{"formula": "MoSi₂C₃", "sg": "P3m1, no. 156", "xc": "DFT-PBEsol", "density of electronic states g(E) within roughly 0.4 eV on either side of the Fermi level [states/eV per atom]": 0.306}